Computed values

formula, space group, case, method, remark, result, expt.
At2ClLa, "R3m, No. 160", "+3% (0001) biaxial strain, out-of-plane dimension fixed", TASK, -, hole effective mass m_h* harmonically averaged over directions 0.743 mₑ, -
C5H4O3, "P2_1/c, No. 14", at a pressure of 6 GPa, r²SCAN+D3(BJ), -, hole effective mass m_h* harmonically averaged over directions 2.996 mₑ, -
BrCs2F3Pd, "Amm2, No. 38", -, DFT-HSE06, doubtful, hole effective mass m_h* harmonically averaged over directions 2.952 mₑ, -
hafnium trisulfide (HfS3), "P2_1/m, No. 11", -3% [100] uniaxial strain, r²SCAN+D3(BJ), -, hole effective mass m_h* harmonically averaged over directions 0.715 mₑ; strain-induced change in total energy 7.557 meV/atom; uniaxial stress σ (positive in tension) -4.080 GPa, -
C4H5BrAtN3, P-1, -, rVV10, doubtful, hole effective mass m_h* harmonically averaged over directions 3.622 mₑ, -
NaS, Cmce, +0.75% shear strain between [100] and [010], DFT-r2SCAN, doubtful: it relaxed to a cell whose proportions differ from the given one's by over 8%, hole effective mass m_h* harmonically averaged over directions 1.762 mₑ; strain-induced change in total energy 0.111 meV/atom; shear stress component 0.229 GPa, -
HfSiO4, Cmmm, -, WC, -, hole effective mass m_h* harmonically averaged over directions 1.688 mₑ, -
CsClF, I4/mmm, -, BEEF-vdW, doubtful, hole effective mass m_h* harmonically averaged over directions 6.957 mₑ, -
barium fluoride (BaF2), "P6_3/mmc, No. 194", at a pressure of 4 GPa, WC, -, hole effective mass m_h* harmonically averaged over directions 2.150 mₑ; median of the energy distribution of optical transitions 12.56 eV, -
ClFNa, "I4/mmm, No. 139", "+1.6% (110) biaxial strain, out-of-plane dimension fixed", DFT-r2SCAN, -, hole effective mass m_h* harmonically averaged over directions 1.755 mₑ; strain-induced change in total energy 1.455 meV/atom; half-trace of the in-plane stress tensor (compression negative) 1.097 GPa, -
CH8N4O4S, "P-1, No. 2", -, vdW-DF2, doubtful, hole effective mass m_h* harmonically averaged over directions 6.948 mₑ, -
C12H12Cl12, "P-1, No. 2", -, rVV10, -, hole effective mass m_h* harmonically averaged over directions 3.619 mₑ, -
6H-ZnS, P63mc, +1.5% uniaxial strain along [11-20], DFT-PBEsol, -, hole effective mass m_h* harmonically averaged over directions 0.396 mₑ; strain-induced change in total energy 1.165 meV/atom; uniaxial stress σ (positive in tension) 1.377 GPa, unstrained ZnS (phase not stated): hole mass = 0.59 m_e
Lu2SSe2, "Immm, No. 71", -1% [001] uniaxial strain, DFT-r2SCAN, -, hole effective mass m_h* harmonically averaged over directions 0.381 mₑ; strain-induced change in total energy 0.700 meV/atom; uniaxial stress σ (positive in tension) -0.705 GPa, -
C2H4N2NiSe4, P21/c, on the lattice of C2H4N2NiS4, DFT-HSE06, doubtful, hole effective mass m_h* harmonically averaged over directions 1.821 mₑ, -
S7Y2Zr2, "C2/m, No. 12", -, optB88-vdW, -, hole effective mass m_h* harmonically averaged over directions 0.670 mₑ, -
Na2Se4SiZn, "I-4, No. 82", -, DFT-PBEsol, -, hole effective mass m_h* harmonically averaged over directions 0.497 mₑ, -
demicheleite-(Br) (BiSBr), Pnma, +2.4% biaxial strain in the (010) plane, GLLB-SC, -, hole effective mass m_h* harmonically averaged over directions 1.084 mₑ, -
MgCs2SiTeSe3, Cm, -, DFT-r2SCAN, -, hole effective mass m_h* harmonically averaged over directions 0.696 mₑ; median of the energy distribution of optical transitions 6.226 eV, -
Cu4P3Se4, "P-1, No. 2", -, DFT-r2SCAN, doubtful, hole effective mass m_h* harmonically averaged over directions 1.012 mₑ, -
BiCuS2SeSr, "Cmcm, No. 63", -, DFT-PBEsol, doubtful, hole effective mass m_h* harmonically averaged over directions 0.971 mₑ, -
ordered GaP0.75As0.25, "R3m, No. 160", -, DFT-r2SCAN, -, hole effective mass m_h* harmonically averaged over directions 0.211 mₑ, -
Hg2S7Zn5, "I-4m2, No. 119", -, DFT-r2SCAN, -, hole effective mass m_h* harmonically averaged over directions 0.444 mₑ, -
iron(II) niobate (FeNb2O6), "P4_2/mnm, No. 136", -, DFT-r2SCAN, doubtful: the gap is so narrow that the bands may be inverted, hole effective mass m_h* harmonically averaged over directions 2.510 mₑ, -